First-principles data

Q: What does r²SCAN give for Pb4Y3BiO14 (#166)?
A: The m* of holes parallel to the (001) plane is 3.8 mₑ and the m_h* (∥ c) is 0.81 mₑ.